Computed values

ωB97X-D3(BJ) gives the gas-phase protolysis Ni(Me-amd)2 + HCOOH → Ni(Me-amd)(HCOO) + HMe-amd (HMe-amd: N,N'-dimethylacetamidine, Me-amd: N,N'-dimethylacetamidinate) (remark: spin-contaminated) an entropy of reaction at 298 K and 1 bar of 20.8 J/(mol K) and a reaction zero-point energy change ΔE$_{ZPE}$ of 2.5 kJ/mol.

ωB97X-D3(BJ) gives the gas-phase protolytic release of MeCpH from MeCpPtMe3 by HCOOH, leaving Pt(HCOO)(CH$_3$)$_3$ (MeCpH: 1-methylcyclopentadiene) an entropy of reaction at 298 K and 1 bar of 13.2 J/(mol K).